Relaxed structures from a DFT study of these cases:
- an O vacancy with added 2 H near the interface of orthorhombic Hf0.5Zr0.5O2(100) on amorphous SiO2
- an O vacancy near the interface of orthorhombic Hf0.5Zr0.5O2(100) on amorphous SiO2

They can include metastable forms and reference structures, such as a clean host or a free molecule. Learned potentials proposed many of the starting structures, and made any amorphous part.

A periodic cell (H2Hf25O173Si37Zr25, charge +1, net moment 1 μB), relaxed in r2SCAN:
262
Lattice="11.3069 0 0 0.0483 11.343 0 0 0 25.8547" pbc="T T T"
O 9.682 7.977 -0.002
O 11.18 10.268 0.028
O 6.734 1.049 0.148
O 2.872 5.998 0.148
O 4.943 7.642 0.212
O 7.262 8.823 0.247
O 9.306 1.863 0.282
O 0.34 6.766 0.311
O 4.87 4.093 0.408
O 2.441 10.908 0.362
Zr 2.422 1.833 0.937
Zr 9.124 4.103 0.933
Hf 1.095 4.963 0.934
Hf 3.547 9.278 1.03
Zr 11.293 8.597 1.173
Hf 5.924 2.76 1.35
Zr 4.643 5.83 1.274
Zr 6.835 10.676 1.26
Hf 10.469 0.597 1.433
Hf 8.233 7.376 1.386
O 8.802 10.717 1.742
O 4.258 1.572 1.765
O 10.929 3.665 1.822
O 6.599 6.167 1.846
O 1.857 8.433 1.881
O 7.704 3.299 2.431
O 2.043 3.395 2.442
O 5.323 10.068 2.398
O 0.942 1.074 2.466
O 8.912 5.587 2.566
O 4.156 7.897 2.634
O 9.918 7.91 2.551
O 6.499 1.003 2.73
O 3.226 5.571 2.661
O 11.046 10.218 2.684
O 0.717 6.104 2.931
O 5.303 3.982 3.015
O 7.486 8.645 2.956
O 3.009 10.709 3.029
O 9.796 1.594 3.118
Zr 4.595 0.507 3.577
Zr 0.285 2.836 3.609
Zr 7.074 5.082 3.633
Zr 2.419 7.318 3.613
Zr 9.273 9.677 3.701
Hf 5.64 8.547 3.926
Hf 7.962 1.793 4.015
Hf 3.442 4.059 4.008
Hf 10.322 6.281 4.007
Hf 1.265 10.866 3.98
O 5.819 6.501 4.443
O 3.489 1.956 4.457
O 10.355 4.214 4.514
O 1.24 8.79 4.508
O 8.065 11.068 4.524
O 9.583 8.073 5.047
O 5.037 10.313 5.015
O 0.533 1.273 5.056
O 7.309 3.524 5.076
O 2.77 5.795 5.12
O 1.701 3.537 5.236
O 8.487 5.784 5.181
O 3.942 8.068 5.248
O 6.143 1.285 5.305
O 10.672 10.387 5.269
O 6.961 8.791 5.647
O 4.676 4.203 5.73
O 0.192 6.501 5.723
O 2.463 11.064 5.742
O 9.176 1.975 5.764
Zr 6.733 10.841 6.16
Zr 2.368 1.798 6.299
Zr 9.137 4.046 6.288
Zr 4.583 6.325 6.268
Zr 0.056 8.641 6.289
Hf 8.145 7.367 6.547
Hf 10.468 0.646 6.606
Hf 1.393 5.12 6.648
Hf 3.618 9.651 6.626
Hf 5.881 2.871 6.677
O 6.446 6.122 7.049
O 1.931 8.534 7.136
O 4.198 1.68 7.218
O 10.986 3.94 7.162
O 8.628 10.914 7.196
O 0.879 1.142 7.639
O 9.891 7.942 7.642
H 8.138 0.257 7.743
O 3.179 5.641 7.702
O 5.409 10.21 7.676
O 7.65 3.424 7.757
O 8.828 5.654 7.801
O 4.308 7.96 7.842
O 11.026 10.243 7.795
O 2.039 3.38 7.946
O 6.62 1.119 7.999
O 0.796 6.239 8.344
O 7.478 8.319 8.261
O 9.767 1.749 8.419
O 5.273 3.921 8.444
O 3.079 10.782 8.422
Zr 6.971 5.247 8.888
Zr 2.538 7.424 8.887
Zr 4.81 0.592 9.017
Zr 0.201 2.88 8.957
Zr 9.053 9.622 8.999
Hf 10.261 6.389 9.145
Hf 1.189 10.808 9.138
Hf 5.731 8.706 9.248
Hf 7.953 2.04 9.417
Hf 3.46 4.032 9.356
O 1.225 8.768 9.649
O 5.708 6.61 9.664
H 8.379 0.101 9.813
O 10.312 4.345 9.809
O 3.599 1.953 10.002
O 0.583 1.197 10.16
O 9.709 8.07 10.242
O 2.765 5.816 10.271
O 8.433 5.985 10.372
O 5.173 10.414 10.377
O 10.681 10.36 10.388
O 7.303 3.743 10.467
O 3.911 8.196 10.511
O 1.634 3.532 10.628
O 6.314 1.379 10.677
O 7.367 9.143 10.675
O 0.061 6.523 11.016
O 9.214 2.24 11.137
O 4.693 4.304 11.089
O 2.258 10.864 11.144
Zr 4.48 6.42 11.447
Zr 0.165 8.659 11.448
Zr 2.223 1.57 11.52
Zr 9.081 4.327 11.51
Hf 10.182 0.485 11.666
Hf 8.318 7.618 11.744
Hf 1.296 5.279 11.879
Zr 6.71 10.857 11.866
O 6.443 6.593 12.097
Hf 5.935 3.062 12.171
O 1.865 8.238 12.289
Hf 3.355 9.538 12.319
O 8.521 11.223 12.4
O 10.902 4.027 12.522
O 0.373 1.536 12.676
O 3.064 5.866 12.865
O 9.891 8.254 12.876
O 3.501 1.093 12.992
O 8.828 5.912 12.969
O 10.999 10.394 12.985
O 4.615 7.863 13.142
O 6.109 1.298 13.224
O 7.208 8.683 13.239
O 5.124 10.451 13.214
O 1.94 3.381 13.293
O 7.414 3.973 13.253
Si 0.339 2.943 13.453
Si 6.152 7.505 13.473
O 4.584 3.484 13.638
O 0.839 5.908 13.784
Si 4.779 0.59 13.866
Si 10.347 9.331 14.033
Si 7.84 5.324 14.138
O 2.662 9.939 14.152
Si 2.311 6.194 14.347
Si 3.199 3.589 14.428
O 6.63 6.373 14.565
O 0.305 8.738 14.825
O 11.056 2.759 14.89
O 9.185 9.621 15.123
O 2.931 4.97 15.213
O 2.571 7.526 15.193
Si 1.871 8.993 15.183
O 4.726 0.731 15.484
O 2.847 2.424 15.501
O 8.674 5.07 15.487
O 0.35 0.336 15.966
Si 11.061 1.813 16.202
Si 4.063 1.9 16.43
O 9.535 7.397 16.467
O 9.501 1.636 16.579
O 5.026 3.213 16.588
Si 9.212 8.983 16.638
Si 9.41 5.811 16.746
O 1.785 9.609 16.694
O 10.797 5.032 17.05
Si 0.545 10.548 17.148
O 0.549 2.656 17.326
O 7.482 3.109 17.337
O 7.783 9.173 17.425
O 10.446 9.739 17.384
Si 6.029 3.615 17.795
O 3.627 1.455 17.925
Si 8.693 2.202 17.857
Si 11.085 3.836 18.126
O 8.629 5.6 18.124
O 6.089 5.19 18.191
O 0.803 0.034 18.503
O 8.094 0.948 18.662
O 9.733 3.121 18.709
Si 7.079 8.938 18.902
Si 7.341 5.839 19.036
O 5.561 2.759 19.083
O 5.464 9.073 19.178
O 0.683 4.351 19.33
O 7.331 7.411 19.322
Si 4.243 1.872 19.386
O 1.291 6.922 19.684
O 7.793 9.983 19.906
Si 8.45 0.085 19.977
Si 0.318 10.972 19.977
O 0.565 9.395 20.055
O 10.071 11.265 20.117
O 4.699 0.542 20.153
O 3.293 2.679 20.437
O 7.486 5.077 20.447
Si 1.171 5.457 20.367
O 3.089 8.752 20.424
Si 1.554 8.256 20.57
Si 4.697 8.804 20.607
O 2.632 5.124 20.942
O 1.01 0.455 21.131
O 7.964 0.92 21.245
O 5.085 4.394 21.217
O 5.198 7.443 21.338
Si 3.575 3.939 21.452
O 0.173 5.54 21.645
Si 4.696 0.16 21.732
Si 6.59 4.63 21.713
O 5.092 9.938 21.702
O 1.067 7.958 22.095
O 7.213 3.269 22.292
O 3.27 0.398 22.396
Si 7.234 1.672 22.434
Si 1.701 0.655 22.559
O 5.746 1.062 22.568
Si 0.448 6.632 22.816
O 6.509 5.782 22.852
Si 5.467 7.025 22.882
O 1.413 2.138 23.149
O 3.389 3.7 23.052
O 4.087 6.682 23.641
O 10.398 6.771 23.676
O 6.172 8.227 23.734
O 1.213 10.926 23.665
O 8.103 1.391 23.778
O 1.607 6.203 23.846
Si 2.522 2.854 24.129
Si 2.821 6.932 24.647
O 3.32 1.731 24.963
O 2.647 8.462 25.155
Si 5.883 8.67 25.239
Si 7.932 1.887 25.277
Si 10.191 6.432 25.259
Si 1.132 11.097 25.251
O 1.876 3.576 25.488
O 10.691 4.782 25.514
O 7.438 3.389 25.645
O 5.208 10.095 25.628
O 0.593 1.222 25.787
O 8.644 5.882 25.804

A periodic cell (H2Hf25O173Si37Zr25, charge +1, net moment 1 μB), relaxed in r2SCAN:
262
Lattice="11.3069 0 0 0.0483 11.343 0 0 0 25.8547" pbc="T T T"
O 11.187 10.275 0.014
O 6.734 1.061 0.148
O 2.874 6.004 0.154
O 4.94 7.652 0.223
O 9.308 1.866 0.276
O 0.34 6.765 0.308
O 7.261 8.829 0.268
O 4.867 4.09 0.406
O 2.447 10.913 0.369
Zr 2.441 1.834 0.939
Zr 9.124 4.106 0.927
Hf 1.094 4.958 0.921
Hf 3.557 9.291 1.052
Zr 11.309 8.603 1.157
Zr 4.653 5.83 1.268
Zr 6.84 10.695 1.265
Hf 10.481 0.602 1.423
Hf 5.922 2.76 1.353
Hf 8.246 7.384 1.391
O 8.807 10.719 1.738
O 4.266 1.568 1.779
O 10.93 3.664 1.814
O 6.606 6.169 1.837
O 1.872 8.425 1.879
O 7.709 3.303 2.422
O 2.048 3.405 2.436
O 5.358 10.078 2.429
O 0.956 1.077 2.459
O 9.941 7.913 2.538
O 8.916 5.593 2.566
O 6.499 1.02 2.739
O 3.254 5.584 2.669
O 4.185 7.925 2.662
O 11.062 10.224 2.663
O 0.735 6.094 2.923
O 5.309 3.994 3.012
O 7.511 8.622 3
O 3.034 10.701 3.033
O 9.803 1.593 3.11
Zr 4.62 0.493 3.62
Zr 0.285 2.836 3.602
Zr 7.071 5.091 3.622
Zr 2.447 7.325 3.609
Zr 9.287 9.692 3.696
Hf 7.965 1.797 4.011
Hf 3.443 4.064 4.006
Hf 10.344 6.279 3.979
Hf 5.669 8.58 3.971
Hf 1.272 10.87 3.971
O 3.507 1.966 4.462
O 10.355 4.216 4.505
O 5.852 6.522 4.467
O 1.254 8.782 4.493
O 8.079 11.072 4.515
O 0.531 1.27 5.043
O 9.59 8.067 5.027
O 7.309 3.541 5.06
O 2.769 5.803 5.12
O 5.086 10.327 5.066
O 1.697 3.543 5.229
O 8.501 5.788 5.183
O 10.717 10.376 5.24
O 6.192 1.288 5.338
O 3.959 8.074 5.261
O 4.682 4.228 5.72
O 0.189 6.504 5.713
O 2.481 11.064 5.73
O 9.178 1.994 5.756
O 6.972 8.79 5.759
Zr 2.33 1.792 6.285
Zr 9.139 4.048 6.283
Zr 4.586 6.331 6.274
Zr 0.078 8.633 6.26
Zr 6.88 10.894 6.303
Hf 8.168 7.343 6.489
Hf 10.404 0.615 6.603
Hf 1.386 5.124 6.637
Hf 3.666 9.669 6.614
Hf 5.872 2.871 6.65
O 6.444 6.151 7.068
O 1.944 8.536 7.11
O 8.718 10.818 7.132
O 4.164 1.702 7.204
O 10.977 3.962 7.158
O 0.851 1.146 7.632
O 9.864 7.97 7.626
O 7.638 3.426 7.727
O 3.16 5.647 7.699
O 5.444 10.207 7.737
O 8.801 5.678 7.822
O 11.099 10.231 7.778
O 2.021 3.389 7.943
O 4.281 7.973 7.863
O 6.56 1.153 7.997
O 0.763 6.263 8.33
O 9.775 1.774 8.416
O 5.248 3.927 8.433
O 7.477 8.316 8.39
O 3.088 10.797 8.399
Zr 6.921 5.215 8.893
Zr 2.49 7.431 8.863
Zr 9.226 9.784 8.893
Zr 4.774 0.647 8.985
Zr 0.193 2.896 8.95
H 7.823 7.76 9.105
Hf 1.224 10.842 9.141
Hf 10.234 6.43 9.159
Hf 7.955 1.993 9.334
Hf 3.43 4.053 9.35
Hf 5.563 8.764 9.353
O 1.203 8.784 9.636
O 5.692 6.629 9.675
H 8.326 0.07 9.841
O 10.307 4.379 9.811
O 3.568 1.976 10.011
O 0.591 1.224 10.158
O 9.599 8.147 10.229
O 2.737 5.832 10.264
O 7.303 3.716 10.423
O 8.39 6.013 10.372
O 10.699 10.398 10.368
O 5.04 10.489 10.403
O 3.874 8.214 10.53
O 1.616 3.554 10.63
O 6.292 1.394 10.653
O 7.075 9.017 10.834
O 11.329 6.566 11.008
O 9.189 2.228 11.121
O 4.686 4.311 11.067
O 2.225 10.868 11.143
Zr 0.143 8.687 11.443
Zr 2.203 1.581 11.534
Zr 9.056 4.315 11.485
Zr 4.467 6.409 11.453
Hf 10.149 0.494 11.66
Hf 8.268 7.605 11.833
Zr 6.663 10.928 11.79
Hf 1.254 5.294 11.862
Hf 5.929 3.057 12.137
O 6.406 6.474 12.142
O 1.842 8.271 12.287
Hf 3.35 9.563 12.329
O 8.504 11.128 12.348
O 10.88 4.024 12.513
O 0.339 1.534 12.676
O 3.024 5.859 12.846
O 9.903 8.235 12.886
O 3.488 1.015 12.985
O 8.794 5.868 12.979
O 10.987 10.387 12.967
O 6.09 1.289 13.189
O 7.441 3.885 13.236
O 4.615 7.819 13.156
O 5.166 10.415 13.21
O 1.925 3.354 13.279
Si 0.316 2.945 13.449
O 7.266 8.45 13.444
Si 6.118 7.355 13.545
O 4.56 3.456 13.596
O 0.812 5.894 13.781
Si 4.785 0.552 13.858
Si 10.349 9.327 14.031
Si 7.825 5.234 14.148
O 2.685 9.925 14.174
Si 2.288 6.177 14.337
Si 3.189 3.568 14.407
O 6.533 6.163 14.603
O 0.311 8.747 14.824
O 11.056 2.759 14.895
O 9.2 9.642 15.124
O 2.921 4.95 15.191
O 2.555 7.502 15.192
Si 1.876 8.979 15.192
O 4.744 0.721 15.472
O 2.854 2.404 15.485
O 8.7 5.03 15.481
O 0.358 0.33 15.969
Si 11.068 1.807 16.206
Si 4.074 1.89 16.415
O 9.524 7.391 16.439
O 9.508 1.627 16.582
O 5.032 3.208 16.568
Si 9.213 8.979 16.628
Si 9.416 5.805 16.731
O 1.79 9.596 16.702
O 10.809 5.04 17.052
Si 0.548 10.537 17.148
O 0.554 2.656 17.326
O 7.485 3.107 17.321
O 7.787 9.171 17.421
O 10.452 9.723 17.384
Si 6.032 3.616 17.778
O 3.636 1.45 17.911
Si 8.695 2.203 17.853
Si 11.089 3.839 18.125
O 8.63 5.602 18.109
O 6.093 5.19 18.177
O 0.809 0.026 18.501
O 8.089 0.956 18.663
O 9.733 3.127 18.701
Si 7.082 8.939 18.897
Si 7.344 5.839 19.024
O 5.564 2.763 19.066
O 5.467 9.073 19.177
O 0.684 4.351 19.332
O 7.332 7.411 19.315
Si 4.249 1.873 19.373
O 1.297 6.923 19.685
O 7.794 9.985 19.901
Si 8.451 0.088 19.973
Si 0.319 10.971 19.975
O 4.71 0.544 20.14
O 0.565 9.393 20.062
O 10.072 11.267 20.102
O 3.3 2.679 20.424
O 7.489 5.08 20.437
Si 1.177 5.457 20.368
O 3.094 8.757 20.422
Si 1.56 8.258 20.571
Si 4.702 8.809 20.607
O 2.64 5.123 20.937
O 1.006 0.458 21.13
O 7.973 0.92 21.245
O 5.093 4.392 21.21
O 5.201 7.452 21.347
Si 3.583 3.936 21.444
O 0.184 5.54 21.649
Si 4.702 0.169 21.721
Si 6.596 4.636 21.706
O 5.098 9.946 21.699
O 1.078 7.959 22.097
O 7.225 3.276 22.285
O 3.275 0.41 22.379
Si 7.24 1.679 22.428
Si 1.706 0.66 22.554
O 5.748 1.075 22.555
O 6.512 5.787 22.848
Si 0.457 6.634 22.818
Si 5.472 7.032 22.89
O 3.399 3.695 23.044
O 1.418 2.141 23.146
O 4.094 6.689 23.652
O 10.403 6.776 23.673
O 6.177 8.231 23.749
O 1.232 10.928 23.663
O 8.101 1.393 23.775
O 1.614 6.21 23.852
Si 2.531 2.852 24.124
Si 2.825 6.943 24.656
O 3.329 1.729 24.959
O 2.649 8.471 25.166
Si 1.145 11.103 25.248
Si 7.933 1.895 25.272
Si 10.193 6.438 25.256
Si 5.886 8.676 25.254
O 1.887 3.578 25.48
O 10.691 4.784 25.504
O 7.442 3.398 25.637
O 5.214 10.103 25.645
O 0.604 1.228 25.784
O 8.649 5.891 25.807
O 9.687 7.985 25.847

A periodic cell (H2Hf25O173Si37Zr25), relaxed in r2SCAN:
262
Lattice="11.3069 0 0 0.0483 11.343 0 0 0 25.8547" pbc="T T T"
O 9.674 7.989 0.003
O 11.179 10.265 0.031
O 6.715 1.064 0.152
O 2.866 6.004 0.157
O 4.933 7.644 0.222
O 7.251 8.838 0.247
O 9.293 1.876 0.284
O 0.335 6.78 0.314
O 4.865 4.114 0.393
O 2.436 10.918 0.38
Zr 9.103 4.119 0.946
Zr 2.406 1.838 0.957
Hf 1.083 4.972 0.954
Hf 3.543 9.292 1.06
Zr 11.277 8.602 1.194
Zr 4.629 5.834 1.3
Zr 6.816 10.691 1.274
Hf 10.451 0.606 1.437
Hf 5.897 2.778 1.354
Hf 8.215 7.396 1.396
O 8.781 10.736 1.741
O 4.24 1.595 1.78
O 10.905 3.678 1.823
O 6.584 6.191 1.848
O 1.848 8.448 1.877
O 7.672 3.318 2.423
O 2.012 3.405 2.437
O 5.298 10.088 2.407
O 0.92 1.084 2.46
O 8.884 5.606 2.576
O 9.891 7.925 2.559
O 6.482 1.012 2.735
O 3.176 5.589 2.655
O 4.147 7.915 2.654
O 11.017 10.232 2.688
O 0.681 6.125 2.928
O 5.267 4.038 2.993
O 7.462 8.68 2.959
O 2.991 10.727 3.049
O 9.768 1.609 3.111
Zr 4.591 0.513 3.627
Zr 0.244 2.839 3.627
Zr 7.05 5.115 3.644
Zr 2.401 7.344 3.628
Zr 9.25 9.692 3.725
Hf 7.935 1.809 4.022
Hf 3.402 4.082 4.011
Hf 10.294 6.297 4.019
Hf 5.63 8.597 3.967
Hf 1.233 10.879 3.992
O 3.471 1.986 4.459
O 10.307 4.224 4.508
O 5.813 6.538 4.458
O 1.208 8.799 4.503
O 8.071 11.096 4.557
O 0.482 1.275 5.045
O 7.275 3.55 5.048
O 5.037 10.338 5.048
O 2.733 5.819 5.116
O 9.552 8.088 5.052
O 1.657 3.556 5.227
O 8.457 5.817 5.213
O 3.92 8.084 5.248
O 6.136 1.296 5.296
O 10.656 10.387 5.28
O 4.648 4.256 5.703
O 0.162 6.507 5.717
O 6.95 8.821 5.681
O 2.433 11.08 5.735
O 9.132 1.991 5.784
Zr 2.3 1.799 6.293
Zr 9.083 4.07 6.296
Zr 4.567 6.349 6.273
Zr 11.324 8.65 6.317
Zr 6.831 10.902 6.289
Hf 5.829 2.88 6.641
Hf 1.357 5.143 6.641
Hf 8.117 7.414 6.591
Hf 3.599 9.673 6.615
Hf 10.332 0.592 6.661
O 6.423 6.174 7.085
O 1.914 8.504 7.106
O 4.116 1.724 7.207
O 10.931 3.965 7.164
O 8.61 10.867 7.301
O 0.793 1.161 7.629
O 9.874 7.902 7.629
O 7.597 3.433 7.702
O 3.145 5.657 7.687
O 5.349 10.238 7.684
O 4.289 7.981 7.846
O 11.025 10.222 7.821
O 6.494 1.215 7.882
O 1.997 3.402 7.921
O 8.769 5.657 7.855
O 7.449 8.452 8.306
O 5.236 3.958 8.422
O 0.754 6.234 8.351
O 3.005 10.784 8.394
O 9.725 1.736 8.492
Zr 0.192 2.909 8.919
Zr 6.926 5.216 8.898
Zr 2.51 7.427 8.862
Zr 4.783 0.574 8.995
Hf 10.21 6.44 9.148
Zr 8.853 9.806 9.124
Hf 1.145 10.844 9.139
Hf 7.859 1.858 9.278
Hf 3.425 4.019 9.339
Hf 5.669 8.777 9.278
O 1.195 8.772 9.617
O 5.727 6.65 9.672
O 10.293 4.329 9.865
O 3.497 1.954 9.974
O 0.51 1.236 10.165
O 9.641 8.134 10.231
O 2.74 5.81 10.256
O 7.389 3.656 10.447
O 8.402 6.015 10.408
O 10.63 10.362 10.412
O 3.875 8.181 10.487
O 4.889 10.422 10.509
O 6.113 1.535 10.561
O 1.591 3.546 10.624
O 7.256 9.099 10.797
O 4.7 4.324 11.029
O 0.03 6.541 11.013
H 10.255 2.515 11.109
O 2.14 10.852 11.143
O 9.336 2.25 11.294
Zr 4.478 6.43 11.416
Zr 0.216 8.639 11.421
Zr 2.181 1.547 11.508
Zr 9.016 4.427 11.542
Zr 6.731 11.041 11.47
Hf 10.075 0.311 11.782
Hf 8.297 7.625 11.809
Hf 1.278 5.279 11.852
Hf 5.916 3.092 12.112
O 6.438 6.488 12.119
Hf 3.454 9.596 12.225
O 1.909 8.258 12.256
O 10.874 4.036 12.542
O 0.289 1.519 12.664
O 3.065 5.821 12.836
O 8.446 11.127 12.827
O 3.53 0.996 12.916
O 9.957 8.192 12.888
O 8.806 5.909 13.034
O 11.018 10.343 13.047
O 6.131 1.318 13.085
O 4.643 7.825 13.114
O 5.233 10.401 13.142
O 7.461 3.916 13.233
O 1.914 3.325 13.278
Si 0.303 2.923 13.447
Si 6.139 7.366 13.518
O 7.32 8.425 13.457
O 4.557 3.459 13.583
Si 4.858 0.526 13.755
O 0.85 5.914 13.771
H 8.336 10.86 13.754
Si 10.435 9.214 14.063
O 2.737 9.919 14.112
Si 7.81 5.254 14.168
Si 2.336 6.167 14.316
Si 3.185 3.55 14.39
O 6.508 6.169 14.597
O 11.067 2.731 14.909
O 0.394 8.669 14.858
Si 1.979 8.967 15.145
O 9.27 9.592 15.138
O 2.913 4.923 15.188
O 2.654 7.487 15.168
O 4.822 0.735 15.382
O 2.882 2.375 15.469
O 8.67 5.036 15.511
O 0.397 0.307 15.975
Si 11.093 1.776 16.213
Si 4.135 1.864 16.351
O 5.073 3.198 16.534
O 9.567 7.364 16.472
O 9.533 1.571 16.602
Si 9.43 5.777 16.75
Si 9.279 8.952 16.661
O 1.885 9.594 16.662
O 10.814 4.989 17.044
Si 0.637 10.506 17.137
O 0.568 2.619 17.348
O 7.517 3.091 17.304
O 7.854 9.173 17.448
O 10.539 9.686 17.385
Si 6.06 3.605 17.75
O 3.708 1.415 17.856
Si 8.705 2.172 17.854
Si 11.096 3.805 18.133
O 8.67 5.584 18.145
O 6.128 5.18 18.153
O 0.951 11.318 18.503
O 8.058 0.949 18.673
O 9.742 3.089 18.709
Si 7.111 8.931 18.91
O 5.585 2.762 19.044
Si 7.361 5.824 19.027
O 5.493 9.066 19.178
Si 4.273 1.859 19.331
O 0.672 4.338 19.344
O 7.35 7.398 19.311
O 1.296 6.907 19.69
O 7.817 9.974 19.924
Si 8.469 0.083 19.973
Si 0.346 10.954 19.961
O 10.098 11.28 20.01
O 4.722 0.537 20.12
O 0.554 9.373 20.08
O 3.309 2.667 20.375
O 7.482 5.072 20.442
Si 1.172 5.443 20.378
O 3.097 8.743 20.402
Si 1.563 8.242 20.576
Si 4.706 8.798 20.6
O 2.638 5.098 20.93
O 0.991 0.438 21.142
O 5.09 4.361 21.206
O 8.033 0.902 21.269
O 5.202 7.443 21.342
Si 3.578 3.903 21.43
Si 4.699 0.167 21.703
Si 6.589 4.619 21.709
O 0.181 5.534 21.659
O 5.085 9.942 21.688
O 1.09 7.943 22.102
O 7.235 3.261 22.272
O 3.273 0.422 22.357
Si 7.258 1.664 22.43
O 5.764 1.06 22.525
Si 1.701 0.653 22.565
O 6.499 5.772 22.845
Si 0.455 6.627 22.833
Si 5.461 7.02 22.892
O 3.385 3.661 23.026
O 1.4 2.134 23.146
O 4.08 6.674 23.641
O 10.401 6.781 23.682
O 6.16 8.223 23.743
O 1.239 10.92 23.675
O 8.094 1.389 23.79
O 1.612 6.197 23.858
Si 2.51 2.85 24.135
Si 2.822 6.939 24.663
O 3.304 1.726 24.965
O 2.654 8.471 25.154
Si 7.916 1.9 25.288
Si 10.185 6.445 25.271
Si 5.868 8.675 25.251
Si 1.132 11.098 25.264
O 1.867 3.585 25.485
O 10.678 4.797 25.521
O 7.426 3.404 25.635
O 5.194 10.1 25.632
O 0.581 1.223 25.781
O 8.632 5.899 25.81
